* Ba3Gd4O9 (space group R32), (10-11) surface, ending in O over BaO, from the bulk band edges: r2SCAN meta-GGA ionisation energy 4.45 eV
* Cu₂YO₄ (space group C2/c), (111̄) facet, top layer O, then YO, from the bulk band edges: HSE06 hybrid DFT conduction band minimum below the vacuum level 4.42 eV
* CuLi₂NaBr₄ (space group I4̄2m), magnesium dopant on a lithium site: r²SCAN+rVV10 with HSE06 band edges E(+/0) - E_VBM 3.12 eV, donor ionization energy (+/0) 0.91 eV, acceptor ionization energy (0/-) 3.13 eV, E_CBM - E(0/-) 0.90 eV
* BaGaSbO5 (space group C2/c), (100) surface, ending in O over O and BaGaSbO, from the bulk band edges: r2SCAN meta-GGA ionisation energy 6.68 eV
* AgBaP₃O₉ (space group P2₁2₁2₁), nitrogen dopant on an oxygen site, crystallographic site 4a located at 0.08, 0.4, 0.77: r²SCAN with HSE06 band edges (remark: further charges may be stable) number of unpaired electrons in the 0 charge state 1, number of unpaired electrons in the -1 charge state 0.00
* Sr3Co(CN)3 (space group P63/m), Co vacancy, in the growth that favours it most: r²SCAN with HSE06 band edges (remark: further charges may be stable) formation energy (charge +3, Fermi level at VBM) 2.19 eV, formation energy (charge +2, Fermi level at VBM) 2.20 eV, formation energy (charge +1, Fermi level at VBM) 2.28 eV
* ThP₇ (space group P2₁2₁2₁), (001) facet, top layer half a layer of P, then 2 P: r2SCAN meta-GGA average surface stress (f_xx + f_yy)/2 (positive in tension) 1.1 N/m
* SrN2 (space group I4/mmm), neutral Sr vacancy, Sr-rich: r2SCAN meta-GGA unrelaxed defect formation energy 3.88 eV, ΔM_tot 0.9 μB
* Ru3Sn7 (space group Im-3m), (110) surface, ending in Ru over Sn: r2SCAN meta-GGA electron work function 4.34 eV
* double perovskite OsCoSr₂O₆ (space group I4/m), (101) facet, top layer half a layer of Co, then O: r2SCAN meta-GGA electron work function 3.87 eV
* PbPd₂Dy₂ (space group P4/mbm), neutral dysprosium vacancy, Dy-rich chemical potentials: r2SCAN meta-GGA unrelaxed defect formation energy 3.37 eV, change in total magnetization ΔM (4f moments not counted) 0.0 μB
* ordered Ge₀.₁₈₇₅Si₀.₈₁₂₅ (space group P1), (121̄) facet, top layer GeSi₇, then Ge₂Si₆, from the bulk band edges: r2SCAN meta-GGA conduction band minimum below the vacuum level 4.31 eV
* Bi2O2(TeO3) (space group Aem2), Te on Bi's site, site 4c at 0.12 0.25 0: r²SCAN+rVV10 with HSE06 band edges (remark: further charges may be stable) E(+/-) - E_VBM 3.04 eV, E_CBM - E(+/-) 0.10 eV
* BaSrAg2P2 (space group P-3m1), (0001) surface, ending in half a plane of Sr over AgP: r²SCAN+rVV10 (remark: The ionisation energy lies outside the usual range, so it may be wrong) surface relaxation Δz of the outer Sr atoms (relative to the slab center, outward positive) -0.37 Å
* TaRhO₄ (space group I4₁md), (110) facet, top layer 2 O, then RhTa, from the bulk band edges: HSE06 hybrid DFT ionisation energy 7.79 eV
* Bi₂ZnBa₂ (space group Ibam), (130) facet, top layer Ba, then Bi and BaBi: r²SCAN+rVV10 surface relaxation Δz of the outer Ba atoms (relative to the slab center, outward positive) -0.17 Å
* SrK₂P₄O₁₂ (space group I4̄), potassium vacancy, growth conditions most conducive to defect formation: r²SCAN with HSE06 band edges (remark: further charges may be stable) formation energy (charge 0, Fermi level at VBM) 1.10 eV, formation energy (charge -1, Fermi level at VBM) 3.13 eV
* HfSnS3 (space group Pnma), Hf vacancy: r²SCAN+rVV10 with HSE06 band edges (remark: further charges may be stable) zero-phonon transition energy for electron capture by the q = 0 defect 0.84 eV, E_rel (e⁻ capture at q = 0) 1.22 eV
* GaCdPS (space group R3m), europium dopant on a cadmium site: r²SCAN with HSE06 band edges zero-phonon transition energy for electron capture by the q = +1 defect 1.58 eV, E_rel (e⁻ capture at q = +1) 0.10 eV, vertical emission energy for radiative electron capture by the +1 state 1.48 eV, emission FWHM at 300 K for electron capture in charge state +1 0.17 eV
* ScCl (space group R3̄m): r²SCAN+rVV10 out-of-plane distance between a layer's outermost nuclei 5.78 Å, monolayer strain on release from the crystal 0.0 %, bulk interlayer spacing 8.85 Å, closest atomic contact between neighboring layers 3.67 Å
* Hg₂AsO₄F (space group C2/c), nitrogen dopant on an oxygen site, Wyckoff position 8f (0.2, 0.34, 0.68), chemical potentials set by the host's decomposition products: r²SCAN with HSE06 band edges formation energy (charge 0, Fermi level at VBM) 4.51 eV, formation energy (charge -1, Fermi level at VBM) 5.96 eV
* Cu0.25Ag0.75InTe2 (space group I-42d), random alloy: r²SCAN+rVV10 average first-neighbour Cu–Te interatomic distance 2.59 Å, average first-neighbour Ag–Te interatomic distance 2.77 Å
* CuAl0.367Sc0.633O2 (space group P63/mmc), random alloy: HSE06 hybrid DFT calculated VBM–CBM gap 3.58 eV
* TiBa₂S₄ (space group P2₁/m), (010) facet, top layer S, then Ba₂TiS₂, from the bulk band edges: HSE06 hybrid DFT ionisation energy 6.45 eV
* beta-Si₃N₄ (space group P6₃/m), silicon vacancy neighboring a phosphorus dopant on a silicon site: HSE06 hybrid DFT (remark: the host may rearrange around P_Si–v_Si(0); P_Si–v_Si can rearrange into a lower defect) total magnetic moment in charge state 0 1 μB
* rock-salt PbSe (space group Fm3̄m), bismuth dopant on a lead site: HSE06 hybrid DFT (remark: further charges may be stable) E(+/0) - E_VBM 0.72 eV, donor ionization energy (+/0) 0.00 eV
* HP-clinoenstatite MgSiO₃, lithium dopant on a magnesium site, reduced coordinates (0, 0.73, 0.25), position 4e: HSE06 hybrid DFT (remark: further charges may be stable) acceptor ionization energy (0/-) 0.92 eV, E_CBM - E(0/-) 5.71 eV
* kyawthuite (BiSbO₄) (space group C2/c), oxygen self-interstitial: HSE06 hybrid DFT (remark: further charges may be stable) E(4+/+) - E_VBM 0.45 eV, E_CBM - E(4+/+) 3.84 eV, E(+/0) - E_VBM 1.66 eV, donor ionization energy (+/0) 2.63 eV, E(0/2-) - E_VBM 2.78 eV, E_CBM - E(0/2-) 1.51 eV
* SnS1.744O0.256 (space group P-3m1), random alloy: r²SCAN+rVV10 enthalpy of formation -0.65 eV per atom
* CuAu-type In₀.₅Ga₀.₅As, hydrogen interstitial neighboring a carbon dopant on an arsenic site, ordered arrangement of the alloy atoms: HSE06 hybrid DFT complex binding energy (> 0 is attractive) for Fermi energy at the valence band edge 1.48 eV, complex binding energy (> 0 is attractive) for Fermi energy at mid-gap 1.48 eV, complex binding energy (> 0 is attractive) for Fermi energy at the conduction band edge 1.48 eV, complex binding energy (> 0 is attractive) for neutral defects 2.11 eV
* Mg₃Ba₂F₁₀ (space group C2/m), hydrogen interstitial: HSE06 hybrid DFT E(+/-) - E_VBM 6.26 eV, E_CBM - E(+/-) 3.23 eV
* Y₂CoS₂O₁₄Te₂ (space group P1̄), (010) facet, top layer O, then O and OTe, from the bulk band edges: HSE06 hybrid DFT conduction band minimum below the vacuum level 2.72 eV